Simulation summary

DFT-r2SCAN run on 4H-SiC (P63mc), Ge on Si's site next to interstitial F, 4H polytype, charge -1, on the Si site with 4 C at 1.88 to 1.89 Å (remark: such values missed their lab check) finished: initial-state C 1s binding-energy shift from the perfect crystal (mean over 2 atoms 1.7 Å from the defect's centre) = -0.44 eV, initial-state Si 2p binding-energy shift from the perfect crystal (mean over 2 atoms 2.2 Å from the defect's centre) = -0.23 eV, initial-state C 1s binding-energy shift from the perfect crystal (one atom 2.5 Å from the defect's centre) = -0.77 eV, initial-state Si 2p binding-energy shift from the perfect crystal (mean over 2 atoms 2.6 Å from the defect's centre) = -0.38 eV, initial-state C 1s binding-energy shift from the perfect crystal (one atom 2.7 Å from the defect's centre) = -0.21 eV, initial-state C 1s binding-energy shift from the perfect crystal (one atom 2.8 Å from the defect's centre) = -0.54 eV